{"compound": "organosilicate glass (SiCOH) with one methyl group to each Si (modelled as Si22C22O33H66)", "system": "reaction Si-O + HF → Si-F + H-O of one molecule with one Si-O bond, lowest found in a search over such bonds", "method": "PBE0-D3(BJ) on r2SCAN+rVV10 geometries", "remark": "barely checked against measurements; the glass is a bond-switching model; probably about 0.2 eV too low, to judge by coupled cluster on molecules; a higher saddle may lie on the way", "energy of the transition state with respect to the separated reactants (free molecule and glass) [eV]": 0.70}